Calculated properties

Calculations on Y2CrAgC (No. 123) with r2SCAN yield a bulk modulus of 95 GPa.
Calculations on RhPd2Al4 (No. 65) with r2SCAN yield an absorption of a small sphere in water (400 to 700 nm) of 29 μm²/μm³ and an absorption of a small sphere in water (700 to 1350 nm) of 6.1 μm²/μm³.
With r2SCAN, we obtain for Mn2FeZnC (No. 123) (remark: metallic, and in good metals electrons carry most of the heat) a bulk over shear modulus of 1.77, a longitudinal sound speed of 5.89 km/s, a transverse sound speed of 3.34 km/s, a mean sound speed of 3.71 km/s, a Debye temperature of 484 K and a minimum lattice thermal conductivity of 1.3 W/(m K).
Calculations on Sr2MgSnO5 (No. 36) with r2SCAN yield an electron density of states mass of 0.36 m_e, an effective density of conduction states at 300 K of 5.5e+18 per cm³, a distance to the next conduction band of 0.94 eV, a hole mass of 3.8 m_e, a hole density of states mass of 3.5 m_e and an effective density of valence states at 300 K of 1.6e+20 per cm³.
Calculations on Ca2CeN2 (No. 166) with r²SCAN+rVV10 yield a mean interband ε2 from 800 to 2500 nm of 4.3.
With r2SCAN, we obtain for Gd2SiO4(CO3) (No. 2) an electrons per atom (filled shells, Gd 5d) of 1.1, a band centre from the valence band top (filled shells, Gd 5d) of -3.33 eV, an electrons per atom (filled shells, Gd 4f) of 7.1, a band centre from the valence band top (filled shells, Gd 4f) of -2.57 eV, an electrons per atom (filled shells, Si 3p) of 0.9 and a band centre from the valence band top (filled shells, Si 3p) of -4.05 eV.
Calculations on NiTe2Se2 (No. 12) with r²SCAN+rVV10 yield an electrons per atom (filled shells, Ni 3d) of 8.8, a band centre from the Fermi level (filled shells, Ni 3d) of -2.60 eV, an electrons per atom (filled shells, Te 5s) of 1.9, a band centre from the Fermi level (filled shells, Te 5s) of -11.72 eV, an electrons per atom (filled shells, Te 5p) of 3.9 and a band centre from the Fermi level (filled shells, Te 5p) of -3.65 eV.
Calculations on La4BiSbS2 (No. 10) with r²SCAN+rVV10 yield a quadrupole coupling size (Sb) of 21.7 MHz and a highest NQR line (Sb) of 6.49 MHz.
With r2SCAN, we obtain for Co2VSi (No. 123) a quadrupole coupling size (V) of 2.80 MHz, a highest NQR line (V) of 0.599 MHz, a field gradient Vzz (Si) of -1.55 ×10²¹ V/m² and a field gradient's asymmetry (Si) of 0.00.
Calculations on Cu3(TeO3)2Cl2 (No. 12) with r²SCAN+U+rVV10 yield a theoretical least direct gap of 2.04 eV and a theoretical band gap with spin-orbit coupling of 1.78 eV.
Calculations on AgAuCl4 (No. 15) with HSE06 yield a theoretical band gap of 1.78 eV.
With r2SCAN, we obtain for Ba3Ni2Al2 (Pbcm) a states at the Fermi level of 0.72 per eV per atom.